- Ca8Y (space group I4/mmm), (001) surface, 10.9 Å film: HSE06 (remark: doubtful: it includes the strain energy of another functional's geometry) surface energy 0.50 J/m²
- hexagonal Ti4GaGeN2 (space group P-6m2): r2SCAN density of states within about 0.2 eV of the Fermi level 0.466 states/eV per atom
- hexagonal intermetallic LaAg3Zn2 (space group P63/mmc): optPBE-vdW density of states within about 0.4 eV of the Fermi level 0.490 states/eV per atom
- Ge5Si4C (space group R3m), (11-20) surface, 3.8 Å film: LDA ionization energy 4.78 eV